First-principles data

wurtzite aluminum nitride, (O_N + Ga_Al) complex, net charge -1, C1 with pseudo-Cs symmetry by PBEsol at r²SCAN's lattice -> mean separation of the defect's oxygen atom from 3 neighbouring aluminum atoms 1.810 Å